DFT results

- V_O + 2 F near the m-HfO2(001)/a-SiO2 interface, 2.5 Å from interface 1 in m-HfO2: HSE06 (remark: one site in one model; not checked against measurements) passivation reaction energy (negative if exothermic) exchanging atoms with F2 molecules (Fermi level at mid-gap of monoclinic HfO2) -8.08 eV, passivation reaction energy (negative if exothermic) from 2 HF, releasing H2 (Fermi level at mid-gap of monoclinic HfO2) -2.27 eV
- O vacancy with added 2 F near the interface of Al-doped HfO2/SiO2 on Si(001), 0.5 Å into the amorphous SiO2 from interface 2, the first interface of SiO2 with HfO2: r²SCAN (remark: one site in one model; not checked against measurements) passivation reaction energy ΔEr (products minus reactants, F2 molecules as the atom reservoir, EF at mid-gap of Si) -8.79 eV, passivation reaction energy (negative if exothermic) from 2 HF, releasing H2 (Fermi level at mid-gap of Si) -3.15 eV
- threefold-coordinated Ge defect (bonded to three Ge) to which F is added, near the interface of GeO2 on (001)-oriented Ge, at a depth of 0.8 Å in the Ge from interface 1: HISS (remark: one site in one model; the site was built around H, so may be tight; a lower structure may be missing; not checked against measurements) passivation reaction energy ΔEr (products minus reactants, F2 molecules as the atom reservoir, EF at mid-gap of Ge) -3.63 eV, ΔE_rxn for passivation (HF in, 1/2 H2 out, EF at Ge midgap, neg. = exothermic) -0.59 eV
- an N dangling bond (backed by two Si) with added F near the interface of Si3N4 on Si(001), 4.1 Å into the amorphous Si3N4 from interface 2: HISS (remark: one site in one model; the site was built around H, so may be tight; a lower structure may be missing; not checked against measurements) passivation reaction energy ΔEr (products minus reactants, F2 molecules as the atom reservoir, EF at mid-gap of Si) -0.21 eV, ΔE_rxn for passivation (HF in, 1/2 H2 out, EF at Si midgap, neg. = exothermic) 2.83 eV
- an O vacancy with added 2 F near the interface of SiO2 on the polar faces of 4H-SiC, 5.0 Å into the amorphous SiO2 from interface 1, the Si face, (0001), of 4H-SiC against SiO2: HISS (remark: one site in one model; not checked against measurements) passivation reaction energy referenced to F2 molecules, with the Fermi level at midgap of 4H-SiC (negative = exothermic) -10.50 eV, passivation reaction energy (negative if exothermic) from 2 HF, releasing H2 (Fermi level at mid-gap of 4H-SiC) -4.42 eV
- V_O + 2F defect close to the a-HfO2/1L-WS2 interface, in the amorphous HfO2, 1.1 Å away from interface 1: HISS (remark: one site in one model; the defect moves or rebonds away from this site; a lower structure may be missing; not checked against measurements) passivation reaction energy (negative if exothermic) exchanging atoms with F2 molecules at a Fermi level at mid-gap of monolayer WS2 -7.10 eV, passivation reaction energy (negative if exothermic) from 2 HF, releasing H2 (Fermi level at mid-gap of monolayer WS2) -1.02 eV
- Ge dangling bond (backed by three Si) with added F near the interface of SiO2 on relaxed Si0.75Ge0.25(001), 0.6 angstroms inside the Si0.75Ge0.25 from interface 2: HSE06 (remark: one site in one model; the site was built around H, so may be tight; a lower structure may be missing; not checked against measurements) passivation reaction energy Er (products minus reactants) using F2 molecules as the reference, with the Fermi level halfway between the Si0.75Ge0.25 band edges -3.77 eV, HF-based passivation reaction energy with 1/2 H2 by-product (negative if exothermic), Fermi energy at mid-gap of Si0.75Ge0.25 -0.87 eV
- V_O + 2F defect close to the a-SiO2/1L-MoS2 interface, in the amorphous SiO2, 1.8 Å away from interface 1: HISS (remark: one site in one model; not checked against measurements) passivation reaction energy (negative if exothermic) exchanging atoms with F2 molecules at a Fermi level at mid-gap of monolayer MoS2 -10.56 eV, passivation reaction energy (negative if exothermic) from 2 HF, releasing H2 (Fermi level at mid-gap of monolayer MoS2) -4.48 eV
- Ga dangling bond (backed by three As) after F addition, near the HfO2/GaAs(110) interface, 0.9 Å into GaAs from interface 2, bottom GaAs (110) face / HfO2: HISS (remark: one site in one model; the site was built around H, so may be tight; a lower structure may be missing; the passivant also bonds to other atoms; not checked against measurements) passivation reaction energy Er (products minus reactants) using F2 molecules as the reference, with the Fermi level halfway between the GaAs band edges -4.36 eV, HF-based passivation reaction energy with 1/2 H2 by-product (negative if exothermic), Fermi energy at mid-gap of GaAs -1.32 eV